DFT results

Within r2SCAN, an In atom (with a share of the trapped electrons; neighbours O at 2.13, 2.18, 2.18 and 2.31 Å; nearest metal In at 2.78 Å; 2.52 Å from the defect) at interstitial H (charge -1; as a hydroxyl; nearest metals In at 2.5 Å, In at 2.5 Å, In at 2.7 Å, Zn at 2.8 Å and In at 2.9 Å) in non-crystalline In-Zn oxide of metal composition In:Zn = 1:1 (remark: not checked against measurements; a learned potential made the glass; it may ionize in a larger cell; metals trap two of the electrons, and in HSE06 such forms are almost never as stable as charge +1; without the cell's charged background, about 0.2 eV higher per unit of positive charge; with the core hole its sign may differ) is found to have an initial-state chemical shift of the In 1s binding energy from its mean in the defect-free film of 0.29 eV and an In 1s BE shift (initial state only, same atom, defective minus pristine) of 0.39 eV.
Within harmonic transition-state theory on r2SCAN+rVV10//rev-vdW-DF2, the reaction Al(acac)(CH3)* → Al(acac)* + CH3* on Al/Cu-terminated η2-CuAl(001) (axes b < c < a) (acac: acetylacetonate) (remark: the same calculation in rev-vdW-DF2 missed its lab check on barriers; the barrier may be too low, as DFT didn't follow the whole path; a much lower path may exist) is found to have a lg(k_fwd/s⁻¹) at 200 °C of -5.9, a lg(k_fwd/s⁻¹) at 300 °C of -2.5, a lg(k_fwd/s⁻¹) at 400 °C of -0.1 and a log10 of the reverse rate constant in s⁻¹ at 300 °C, per site at unit coverages of 4.5.
Within r2SCAN on r2SCAN+rVV10 geometries, the reaction Si-N + H2 → Si-H + H-N of one molecule with one Si-N bond in amorphous Hf2Si2O5N2 (lowest found in a search over such bonds) (remark: the same calculation in r2SCAN+rVV10 missed its lab check on reaction energies; a learned potential made the glass; the search is unsure in glasses with a metal) is found to have a ΔrE relative to the infinitely separated molecule and glass, negative if exoergic of -1.14 eV.
V_O in amorphous In-Zn-O (In:Zn = 1:2 at. ratio) (mean over samples) was studied in HISS + transition-state theory with r2SCAN prefactors (remark: a learned potential made the glass; not checked against measurements), where its log₁₀(D / cm² s⁻¹) at 100 °C for EF = E_CBM, including trapping at q = 0 equals -19.9.